The (11-20) surface of CdBe4S3Se2 [R3m] (7.2 Å film) was studied in HSE06, where its E$_{vac}$ − E$_{CBM}$ equals 2.97 eV.

Within PBE+D3, a sheet of CdI2-type MgI2 [P-3m1] (2 layers) is found to have an E$_{vac}$ − E$_{CBM}$ of 2.76 eV.

Within HSE06@PBE, ordered Cd$_{0.25}$Hg$_{0.25}$Zn$_{0.5}$S (11$\bar{2}$0) [P3m1] (9.8 Å thick film) is found to have an E$_{vac}$ − E$_{CBM}$ of 3.90 eV.

Within PBEsol+D3(BJ), the (11-20) surface of Zn2STe [P3m1] (4.0 Å film) is found to have an E$_{vac}$ − E$_{CBM}$ of 2.94 eV.

When Li3Sb (hexagonal, P63/mmc) is measured, the electron affinity is 2.9 eV (n-type). The (110) surface of Li3Sb [Fm-3m] (11.5 Å film) was studied in HSE06@PBE, where its E$_{vac}$ − E$_{CBM}$ equals 2.87 eV.

gamma-AlH$_3$ (010) (11.0 Å thick film) was studied in HSE06+D3(BJ), where its E$_{vac}$ − E$_{CBM}$ equals 2.98 eV.

The (11-20) surface of GaAlSb2 [P3m1] (8.7 Å film) was studied in PBE+D3(BJ), where its E$_{vac}$ − E$_{CBM}$ equals 3.94 eV.

Within PBE+D3(BJ), a two-dimensional (2D) nanosheet of PtS$_2$Se$_2$Zr [Pm] (2-layer-thick film) (remark: doubtful) is found to have an E$_{vac}$ − E$_{CBM}$ of 4.68 eV.

AsIn$_3$P$_2$ (11$\bar{2}$0) [P3m1] (10.5 Å thick film) was studied in LDA, where its E$_{vac}$ − E$_{CBM}$ equals 4.34 eV.

Within PBE, the (001) surface of open-framework Si (Si24) (film thickness: 12.7 Å, termination: H) is found to have an E$_{vac}$ − E$_{CBM}$ of 3.86 eV.

Within PBE0@PBE, ordered Mg$_{0.5}$Zn$_{0.5}$O (11$\bar{2}$0) [P3m1] (4.9 Å thick film) is found to have an E$_{vac}$ − E$_{CBM}$ of 2.89 eV.

A two-dimensional (2D) nanosheet of O$_6$Sn$_5$Zn [Pm] (2-layer-thick film) was studied in r²SCAN+D3(BJ) (remark: doubtful), where its E$_{vac}$ − E$_{CBM}$ equals 3.04 eV.

Within MS2, trirutile MgO$_6$Ta$_2$ (001) (18.4 Å thick film) is found to have an E$_{vac}$ − E$_{CBM}$ of 4.75 eV.

zinc-blende AlP (110) [F$\bar{4}$3m] (11.7 Å thick film) was studied in PBE, where its E$_{vac}$ − E$_{CBM}$ equals 4.43 eV.

Al$_3$N$_4$Y (100) [C2/m] (4.9 Å thick film) was studied in PBE, where its E$_{vac}$ − E$_{CBM}$ equals 3.41 eV.

When O5Ta2 (phase not stated) is measured, the electron affinity is 3.3 eV. Within PBE, O$_5$Ta$_2$ (010) [Cmmm] (6.5 Å thick film) is found to have an E$_{vac}$ − E$_{CBM}$ of 3.48 eV.

Within PBEsol, the (11-20) surface of MgCdSe2 [R3m] (4.3 Å film) is found to have an E$_{vac}$ − E$_{CBM}$ of 3.66 eV.

BGaN$_2$ (11$\bar{2}$0) [R3m] (7.2 Å thick film) was studied in PBEsol, where its E$_{vac}$ − E$_{CBM}$ equals 3.36 eV.

When PbS (Fm-3m) is measured, the electron affinity is 4.6 eV (300 K). Within HSE06, the (001) surface of galena (PbS) [Fm-3m] (12.0 Å film) is found to have an E$_{vac}$ − E$_{CBM}$ of 2.95 eV.

A two-dimensional (2D) nanosheet of BiSbSeTe$_2$ was studied in r2SCAN, where its E$_{vac}$ − E$_{CBM}$ equals 4.30 eV.

Experimentally, SiO2 (phase not stated) has an electron affinity of 0.9 eV. Within PBE+D3(BJ), the (110) surface of stishovite (SiO2) [P42/mnm] (6.0 Å film) is found to have an E$_{vac}$ − E$_{CBM}$ of 4.04 eV.

Pb$_4$Se$_5$Sn (010) [R$\bar{3}$m] (8.6 Å thick film) was studied in LDA, where its E$_{vac}$ − E$_{CBM}$ equals 4.04 eV.

Within RPBE, the (001) surface of β-Ag2Te [P21/c] (7.7 Å film) is found to have an E$_{vac}$ − E$_{CBM}$ of 3.61 eV.

Within PBEsol, ordered Mg$_{0.2}$Hg$_{0.8}$S (100) [I$\bar{4}$m2] (8.3 Å thick film) is found to have an E$_{vac}$ − E$_{CBM}$ of 4.74 eV.

Within PBEsol, ordered In$_{0.5}$Ga$_{0.5}$As$_{0.5}$P$_{0.5}$ (11$\bar{2}$0) [P3m1] (6.2 Å thick film) is found to have an E$_{vac}$ − E$_{CBM}$ of 4.30 eV.

As measured, CsI (Pm-3m) has an electron affinity of 0.1 eV. Within RPBE+D3(BJ), CsCl-type CsI (110) (15.9 Å thick film) is found to have an E$_{vac}$ − E$_{CBM}$ of 1.22 eV.

Within HSE06, a two-dimensional (2D) nanosheet of Br$_2$Mn is found to have an E$_{vac}$ − E$_{CBM}$ of 3.23 eV.

In the lab, N4Si3 (amorphous) shows an electron affinity of 2.1 eV. beta-N$_4$Si$_3$ (0001) (5.8 Å thick film) was studied in LDA, where its E$_{vac}$ − E$_{CBM}$ equals 4.15 eV.

Within r2SCAN, Cd$_2$HgSTe$_2$ (010) [Imm2] (8.9 Å thick film) is found to have an E$_{vac}$ − E$_{CBM}$ of 4.49 eV.

When Cu2O (cuprite, Pn-3m) is measured, the electron affinity is 3.1 eV (300 K, approximate value). Within LDA, the (111) surface of cuprite (Cu$_2$O) (10.0 Å thick film) is found to have an E$_{vac}$ − E$_{CBM}$ of 4.76 eV.

Within HSE03, the (110) surface of Rb2KScH6 [Fm-3m] (13.0 Å film) is found to have an E$_{vac}$ − E$_{CBM}$ of 1.51 eV.

A sheet of As2O3 [Fdd2] (1 layer) was studied in HSE06@PBE, where its E$_{vac}$ − E$_{CBM}$ equals 1.47 eV.